Q: What does r2SCAN meta-GGA give for the (001) Nb4Al surface [Fmmm]?
A: The specific surface energy is 2.10 J/m².

Q: What does r2SCAN+rVV10 give for the (101) surface of VGa3 [I4/mmm]?
A: The specific surface energy is 1.60 J/m².

Q: What does r2SCAN meta-GGA give for the (11-1) Ba2MoO3F4 surface [Cc]?
A: The specific surface energy is 0.53 J/m².

Q: What does r2SCAN meta-GGA give for the (11-2) surface of Ag3VO4 (silver orthovanadate) [C2/c]?
A: The specific surface energy is 0.52 J/m².

Q: What does r2SCAN meta-GGA give for the (103) KAgAl3 surface [I4mm]?
A: The specific surface energy is 0.65 J/m².

Task: estimate the r2SCAN+rVV10 result for the (0001) KNbTe2 surface [R3m] (remark: may be polar).
Answer: specific surface energy 0.58 J/m²

Task: estimate the r2SCAN meta-GGA result for the (110) surface of Ba8Zn4TaW3O24 [Pm-3m].
Answer: specific surface energy 1.00 J/m²

Q: What does GGA-PBEsol give for the (210) LuRh2Pb surface [Fm-3m]?
A: The specific surface energy is 1.39 J/m².

Q: What does r2SCAN meta-GGA give for the (101) Mn2RuIr3 surface [P4/mmm]?
A: The specific surface energy is 2.78 J/m².

Task: estimate the r2SCAN meta-GGA result for the (103) K4Li3Tl2Ga3F18 surface [Immm] (remark: may be polar).
Answer: specific surface energy 0.79 J/m²

Q: What does r2SCAN+rVV10 give for the (110) CdAl2SiP4 surface [Pc]?
A: The specific surface energy is 0.93 J/m².

Task: estimate the r2SCAN meta-GGA result for the (10-1) KGd(CO3)2 surface [C2/c] (remark: perhaps lowered by a distortion).
Answer: specific surface energy 0.27 J/m²

Q: What does r2SCAN meta-GGA give for the (211) zinc-blende cadmium selenide surface [F-43m]?
A: The specific surface energy is 0.50 J/m².

Task: estimate the r2SCAN+rVV10 result for the (10-2) surface of W(NH3)O3 [Pc] (remark: may be polar).
Answer: specific surface energy 1.08 J/m²

Task: estimate the r2SCAN meta-GGA result for the (010) Pd5Pb3 surface [Pmma].
Answer: specific surface energy 0.82 J/m²

Task: estimate the r2SCAN+rVV10 result for the (0001) surface of In2GeTeSe [P3m1].
Answer: specific surface energy 0.13 J/m²